First-principles data

ωB97M-V/SMD//B3LYP-D4 with no outer waters predicts that the neutral complex [VO(C4H4O6)(H2O)3] in water (distorted octahedral, doublet, ligand bound by 1 alcohol O and 1 carboxyl O, protonated at alcohol O and carboxyl O; ligand, in any protonation state: L-tartrate) has a q_IAO(V) of 1.41 e, a total IAO partial charge on L-tartrate of -1.22 e, an oxo ligand charge (IAO) of -0.57 e, an IAO group charge averaged over the water ligands of 0.13 e, a charge of the most positive hydrogen atom in the intrinsic atomic orbital basis of 0.444 e and a spin population on V of 1.12.